TASK predicts that O_i in the interfacial region of HfSiO4 on Si(001) (7.8 Å into the Si from interface 2, the lower (001) face of Si against HfSiO4, bonded to 2 Si at charge 0) (remark: one site in one model; shallow levels aren't counted) has a Fermi-level-independent charge state within the band gap of Si of 0.00 e.
DFT (r2SCAN) predicts that V_O defect in the interface region of SiO2 on Si(001) (in the amorphous SiO2, 0.5 Å away from interface 1) (remark: one site in one model; shallow levels aren't counted) has a Fermi-level-independent charge state within the band gap of Si of 0.00 e.
TASK predicts that the B_Si point defect near the Si4O5N2/Si(001) interface (3.5 Å from interface 1 on the Si side) (remark: one site in one model; shallow levels aren't counted) has a Fermi-level-independent charge state within the band gap of Si of -1 e.